DFT results

With DFT (r2SCAN), we obtain for Cu-for-Si substitution at the (110) twin boundary of MnP-structure NiSi (solute coverage 1.47 atoms/nm²) (remark: not checked against measurements) a most-stable-site segregation energy, bulk NiSi same-site reference, negative when bound of -0.66 eV.